SiO2 on Si0.75Ge0.25(110) pseudomorphic to Si, Si atom (bonded to 1 P at 2.34 Å, 2 Si at 2.35 to 2.36 Å and 1 Ge at 2.45 Å; bonded to the added P; 0.8 Å into the Si0.75Ge0.25 from the interface) at a Si dangling bond (backed by two O and one Si) with P in place of the Si (charge 0; 1.5 Å into the amorphous SiO2 from the interface) in a stack by HSE06 ΔSCF (remark: atoms' shifts narrowly missed their lab check; one small model of the interface; the frozen core made Si's shifts 12% too large in test molecules) -> Si 2p XPS peak shift towards higher binding energy from the mean peak position inside defect-free Si0.75Ge0.25 -0.11 eV